Calculated properties

- B1 zinc oxide: r²SCAN (remark: doubtful) reciprocal of the direction-averaged inverse hole effective mass 0.779 m0; vs expt.: ZnO (wurtzite, P63mc): hole mass 0.59 m_e (single value)